First-principles data

With G₀W₀@r2SCAN, we obtain for Sr3PbSeS3 [P4/mmm] (remark: or more) a G₀W₀ quasiparticle hole mass in the direction of largest mass of 50 m0. Calculations on Bi2O2(TeO3) [P1] with r²SCAN yield an ε∞ of 5.23. With r2SCAN+rVV10, we obtain for ZrTa2S6 [C2/m] a D(EF) of 0.45 per eV per atom. With r²SCAN, we obtain for CaMgMnTi3O8 [R3m] (remark: the magnetic order is undecided) a largest local moment of 3.92 μ_B, a magnetization of 0.22 T, an abs(P(EF)) of 100 % and an energy of the lowest non-ferromagnetic order relative to the ferromagnetic state of -13 meV per magnetic atom. With r²SCAN, we obtain for Sn2Ta2O9 [C2/c] a formation energy of -2.5 eV per atom. Calculations on C15 HfMo2 with r²SCAN yield an rms group velocity of electrons at the Fermi energy of 6.14 10⁵ m/s, an ωp,a of 5.12 eV, a Drude plasma frequency for E ∥ b of 5.12 eV and a plasma energy along the c direction of 5.12 eV. With r²SCAN, we obtain for Ti2Ta2O9 [P2/m] a formation energy of -3.2 eV per atom. Calculations on CsAlO2 [Cmce] (temperature: 300) with Boltzmann equation in r2SCAN yield a r²SCAN-calculated mean κph at 300 K of 3.59 W/mK, a 300 K lattice thermal conductivity (LTC) in the lowest-κ direction from r2SCAN Boltzmann transport calculations of 0.84 W/mK, a lattice thermal conductivity anisotropy ratio κ_max/κ_min at 300 K (BTE, r2SCAN) of 6.36, an average relative linewidth ⟨Γ/ω⟩ at 300 K from the r2SCAN phonon Boltzmann equation of 2.15 % and a coherence fraction κC/(κP + κC) at 300 K from r2SCAN BTE calculations of 6.75 %. With r2SCAN+rVV10, we obtain for 3R-MoTe2 a G of 27 GPa and a Young's modulus of elasticity of 66 GPa. With PBEsol, we obtain for Ti6Be2BC6 [R-3m] a formation energy of -0.7 eV per atom. With r2SCAN+rVV10, we obtain for TaF3 [Pm-3m] a largest local moment of 0.89 μ_B, a magnetization of 0.33 T, an abs(P(EF)) of 100 % and an energy of the lowest non-ferromagnetic order relative to the ferromagnetic state of 16 meV per magnetic atom. Calculations on LuScH2O2 [P-4m2] (temperature: 300, grain: 20) with r²SCAN yield a largest principal value of the r2SCAN BTE lattice thermal conductivity tensor at 300 K of 14.45 W/mK, a κL (avg., isotopically pure, 300 K, r2SCAN-BTE) of 13.36 W/mK, a 4-phonon to total scattering rate ratio for heat-carrying modes (phonon BTE, r2SCAN, 300 K) of 4.0 %, a phonon MFP at 50% of cumulative κL at 300 K from the Boltzmann transport equation with r2SCAN of 70.8 nm, a κL along a at 300 K (BTE, r2SCAN) of 14.45 W/mK and a component of the lattice thermal conductivity tensor along b at 300 K (DFT-r2SCAN, BTE) of 14.45 W/mK.